C4Mn4Tm (P4_2/nmc) by GGA-PBE → cell volume per atom 9 Å³ per atom
NaO2V (C2/m) by MACE-MPA-0 (machine-learned potential) → cell volume per atom 11 Å³ per atom